Simulation summary

Within r²SCAN-D4/SMD//B3LYP-D4, the silicon nitride wet-etch step in which water, aided by NH3, cleaves the Si-N bond of the model cluster Si(NHSiH3)2(NH2)-NHSiH3 in aqueous solution (3 additional explicit H₂O, etchant at 1 mol L⁻¹, associative reaction path) (remark: this method missed its lab check) is found to have a Gibbs energy of the third reaction intermediate (adduct) minus the summed Gibbs energies of the individual reactants at 25 °C of 46.8 kJ mol⁻¹, a G(INT4, adduct) − G(separated reactants) at 25 °C of 35.7 kJ mol⁻¹, a G(TS5, Si–N cleavage) − G(separated reactants) at 25 °C of 40.1 kJ mol⁻¹ and a product-complex free energy at 25 °C, referenced to the free reactants of -26.3 kJ mol⁻¹.
Sc-doped polar orthorhombic Hf0.5Zr0.5O2 (Pca2₁) with Sc on 12.5% of cation sites and charge-compensating vacancies on 3.12% of O sites ((001) thin film, in-plane biaxial strain +2%, one Hf14Zr14Sc4O62 quasirandom supercell, homogeneous ferroelectric switching along the Pbcm path in which O²⁻ penetrates the cation planes) was studied in HSE06 on r²SCAN+rVV10 geometries, where its calculated band gap (at the transition state) equals 4.72 eV.
Within PBE0-D3(BJ)//ωB97X-D3(BJ), the gas-phase ion-pair formation e⁻ + YCp2(SiH3) → YCp(SiH3)⁺ + Cp⁻ + e⁻ (remark: not checked against measurements) is found to have a 0 K thermochemical limit for the reaction of 8.37 eV.
Within r²SCAN on HSE06 geometries, Lu substituting for Hf complexed with Sn substituting for Hf (LuHf–SnHf) in baddeleyite-type hafnium(IV) oxide (charge 0, spin 1/2, about C1 symmetry, nucleus: O with 1 Sn at 2.01 Å, 1 Hf at 2.10 Å, 1 O at 2.24 Å and 1 Lu at 2.39 Å, 2.24 Å from the atom with the most spin) (remark: in a test radical the isotropic part was over 25% off the all-electron value) is found to have a Fermi contact hyperfine coupling a_iso of ¹⁷O of -56.6 MHz and a uniaxial hyperfine constant b of the oxygen-17 nucleus (A∥ = a + 2b) of -58.1 MHz.
A Zn atom (bonded to 4 O; 3.84 Å from the defect) at an O vacancy holding one H (charge +1; as H on metal; the missing O was bonded to 1 In and 2 Ga; nearest metals Ga at 1.6 Å, Ga at 2.8 Å, In at 2.8 Å, In at 2.9 Å and Zn at 3.2 Å) in a-In–Ga–Zn–O with cation ratio In:Ga:Zn = 1:2:1 was studied in r²SCAN (remark: not checked against measurements; a learned potential made the glass; without the cell's charged background, about 0.2 eV higher per unit of positive charge; with the core hole its sign may differ), where its initial-state zinc 1s core-electron binding energy minus its mean value in the film without defects equals 0.11 eV and its change in the atom's initial-state Zn 1s binding energy on introducing the defect equals -0.02 eV.
Within HSE06 on r²SCAN geometries, a Ga atom (neighbours O at 1.84, 1.87 and 1.88 Å; H at 1.55 Å; nearest metal Zn at 3.04 Å; 1.55 Å from the defect) at interstitial H (charge -1; as H on metal; nearest metals Ga at 1.6 Å, Zn at 1.9 Å, Zn at 3.1 Å, In at 3.2 Å and In at 3.3 Å) in amorphous In-Ga-Zn oxide (In:Ga:Zn = 2:1:3) (remark: such values missed their lab check; a learned potential made the glass; usually not the lowest form at this charge; includes a lasting rearrangement of the glass) is found to have a ⁷¹Ga quadrupole coupling constant (C_Q) of -16.8 MHz and a ηQ of 0.15.
Within r²SCAN, Hf substituting for Al complexed with N substituting for O (HfAl–NO) in sapphire (aluminum(III) oxide) (ground-state structure at each charge state q) (remark: the supercell may bias an open shell's anisotropy; not checked against measurements) is found to have a P_min (q = -1, EF at VBM), lowest principal value of the elastic dipole tensor Pij (P > 0 for expansion) of 11.9 eV, a P2 (principal elastic dipole components ordered P1 ≤ P2 ≤ P3, positive = expansive), q = -1, EF = E_VBM of 25.8 eV and a largest principal elastic dipole component, q = -1, Fermi level referenced to and set at the VBM (positive sign for lattice dilation) of 31.9 eV.
Al substituting for Zr complexed with Al substituting for Zr (AlZr–AlZr) in monoclinic zirconium(IV) oxide in No. 14 (charge 0, atom: O with 1 O at 1.48 Å, 1 Al at 1.87 Å and 1 Zr at 2.38 Å, 1.9 Å from the defect) was studied in PBEsol ΔSCF on r²SCAN geometries (remark: such values missed their lab check), where its O 1s core-level shift relative to the same site in the perfect crystal equals 1.94 eV and its ΔEB(O 1s) relative to the perfect-crystal O site average equals 2.16 eV.
The band of the N-C stretch of CH2 bonded to C and N (mixed with the N-C stretch of CH3 bonded to N; the higher in wavenumber of 2 such; one mode per cell) at the reacting site after the step Ge-H* + Hf(NEtMe)4 → Ge-NEtMe* + HfH(NEtMe)3 on H-saturated Ge(100)-2×1 (two H per dimer, one on each Ge) (1.3 nm² surface cell) was studied in r²SCAN+rVV10 (remark: the product may have lower forms), where its d_avg of the bonds involved in the stretching mode equals 1.460 Å, its axial component of the bond's Cartesian interatomic force constant equals 18.3 eV/Å² and its relative contribution of the named vibration to the band equals 39 %.
Ag diffusion along the coincidence interface of Rh(111) with Ti-terminated TiN(111) (matched at 16:13 surface cells, rotated by 13.9°, TiN strained by -0.4% and -0.4%) was studied in PBEsol (remark: the same calculation in r2SCAN missed its lab check; an idealized interface; metastable, as the host can rebuild around the defect), where its segregation energy from the energetically most favorable site in bulk rhodium (negative if exothermic) equals -0.30 eV.
H interstitial in amorphous In-Sn-O (In:Sn = 5:1) (Fermi energy at EC, chemical potential set by ½H2) was studied in HSE06 (relaxed in HSE06) (remark: a learned potential made the glass; not checked against measurements; some of its traps are shallow in r2SCAN, and may ionise in a larger cell), where its std. dev. of formation energy over sites, q = -1 equals 0.59 eV.
Within rev-vdW-DF2, the band of the Si-H stretch of SiH bonded to Ge and two Si (one mode per cell) at the reacting site after the step AsH3(g) → AsH2* + H* (at two bonded surface atoms (bare Ge and bare Ge)) on otherwise H-passivated (110) surface of Si (1.3 nm² surface cell) (remark: the product may have lower forms) is found to have a harmonic frequency ω of 2071 cm-1.
Within r²SCAN, brittle cleavage along a (111) sheet of Au solutes occupying Ir lattice sites in cubic iridium in No. 225 (Au areal density 3.91 nm⁻², i.e. 1 per 4 in-plane primitive cells, uncharged cell, interlayer spacing 2.22 Å at the cut) is found to have a rigid decohesion energy at an opening of 0.25 Å of 0.474 J/m^2, a rigid decohesion energy at an opening of 0.45 Å of 1.163 J/m^2, a rigid decohesion energy at an opening of 0.65 Å of 1.855 J/m^2, a rigid decohesion energy at an opening of 0.9 Å of 2.585 J/m^2, a rigid decohesion energy at an opening of 1.4 Å of 3.524 J/m^2 and a rigid decohesion energy at an opening of 2.2 Å of 4.133 J/m^2.
N interstitial at the (111) coherent twin boundary in cubic metallic silver in No. 225 (most favorable bulk site taken as the zero of energy) was studied in RPBE on rescaled r²SCAN geometries (VASP) (remark: not checked against measurements), where its segregation energy at a site with 6 silver neighbours, 1.1 Å from the fault centre equals -0.082 eV.
the dissociation of adsorbed CH3F into adsorbed CH3 and F on Co(0001) was studied in harmonic transition-state theory on RPBE//rev-vdW-DF2 (remark: the barrier may be too low, as DFT didn't follow the whole path), where its log10 of the site-normalized backward rate constant in s⁻¹ at unit coverages, 300 °C equals -1.4 and its reactive sticking coefficient at 300 °C (log10) equals -11.9.
Within HSE06 on r²SCAN geometries, an O atom (bonded to 1 Ga and 2 Zn; 3.04 Å from the defect) at an O vacancy with one H 2.2 Å away (charge -1; as H on metal; the missing O was bonded to 1 In and 3 Zn; the metals nearest to the vacant site are Zn at 1.5 Å, In at 1.9 Å, Zn at 2.4 Å, Zn at 2.5 Å and Zn at 3.7 Å) in a-In–Ga–Zn–O with cation ratio In:Ga:Zn = 2:1:2 (remark: such values missed their lab check; a learned potential made the glass; metals trap two of the electrons, and in HSE06 such forms are almost never as stable as charge +1) is found to have an electric quadrupole coupling constant C_Q of the O-17 nucleus of 4.86 MHz.
P substituting for C complexed with P substituting for Si (PC–PSi) in 4H-carborundum (4H polytype, charge +1, spin 1/2, on the hexagonal site of C and the quasi-cubic site of Si, about Cs symmetry, nucleus: Si with 4 C at 1.88 to 1.89 Å, 2.77 Å from the atom with the most spin, mean of 2 alike) was studied in HSE06 (remark: this charge is never the stable one), where its N↑ − N↓ in the atom's Voronoi cell equals 0.045 electrons, its s contribution to the site's PAW-sphere spin magnetisation equals 0.002 electrons, its p-orbital spin population in the atom's PAW sphere equals 0.002 electrons and its Nd↑ − Nd↓ in the atom's PAW sphere equals 0.009 electrons.
Within harmonic transition-state theory on optB88-vdW//rev-vdW-DF2, the formation of Co(CO)3* and CO* from Co(CO)4* on the Co/Si-terminated (100) facet of CoSi already carrying 13.7 Si adatoms per nm² (supercell area of 1.17 nm²) (remark: the same calculation in rev-vdW-DF2 missed its lab check on clean surfaces' barriers; the saddle has no imaginary mode on a rigid slab; the surface itself rearranges; may be too fast, as any rise to the separated fragments isn't counted) is found to have a reactive sticking coefficient at 300 °C (log10) of 0.0.
An O atom (in CH3O; bonded to C, and to Ti of the surface) of the adsorbed product of the step MeOH → OMe* + H* (MeOH dissociates at a bond to H) on bare (110)-oriented surface of rutile-structured TiO2 (areal coverage of 0.87 per square nanometer) was studied in HSE06 ΔSCF on r²SCAN+rVV10 geometries (remark: the product may have lower forms), where its O 1s core ionization energy (relative to the vacuum level of the surface with no adsorbate, calibrated using one experimental peak) equals 537.03 eV and its ΔBE(O 1s) vs. the substrate peak equals 0.89 eV.
Within HISS, N_O + H near the interface of amorphous Al2O3 on amorphous InGa3Zn2O8 (2.5 Å from interface 1 on the amorphous InGa3Zn2O8 side) (remark: one site in one model; a metastable level in HSE06; the passivant doesn't stay bonded at the defect; includes a wider rearrangement of the stack; the same calculation in HSE06 missed its lab check) is found to have a trap energy ET − EV for the +1/0 transition, with respect to the a-InGa3Zn2O8 valence band of 1.38 eV.
Within r²SCAN on HSE06 geometries, Al on Si's site next to Hf on Si's site in beta-Si3N4 in P63/m (charge 0, spin 1/2, about Cs symmetry, nucleus: N with 3 Si at 1.75 to 1.77 Å, 2.83 Å from the atom with the most spin, mean of 2 alike) (remark: in a test radical the isotropic part was over 25% off the all-electron value) is found to have a ¹⁴N isotropic hyperfine coupling constant of 9.86 MHz and a ¹⁴N anisotropic hyperfine constant b (A∥ = a + 2b) of 6.11 MHz.
An ordered monolayer of the thiol C11H22S (R-SH → RS* + ½ H2, R = undec-10-enyl) on bare Al(111) (3.63 molecules per nm², 1 per cell) was studied in optB88-vdW on rev-vdW-DF2 geometries (remark: not checked against measurements; noisy by about 0.05 eV), where its substrate work function before coating equals 4.23 eV.
The reaction Si-O + H2 → Si-H + H-O of one molecule with one Si-O bond in SiO2 in a low-density amorphous state (one site picked for a low TS, d(Si–O) = 1.63 Å, CN(attacked Si) = 4 O, CN(leaving O) = 2 Si, θ(Si–O–Si) = 125°, pre-reactive complex) was studied in r²SCAN+rVV10 (remark: the glass is a bond-switching model), where its net atomic charge on the attacked Si (Bader) equals 3.26 e, its Bader effective charge of the departing O atom equals -1.63 e, its Bader charge of the molecule-derived attacking H equals 0.00 e and its Bader charge of the transferred hydrogen equals 0.00 e.
Within r²SCAN-D4//ωB97X-D3(BJ), the protonolysis reaction CoCl2(g) + HCOOH(g) → Co(HCOO)Cl(g) + HCl(g) (remark: the same calculation in ωB97M-V missed its lab check on transition metals' reaction enthalpies) is found to have a ΔrH(298 K) of 8.8 kJ mol⁻¹.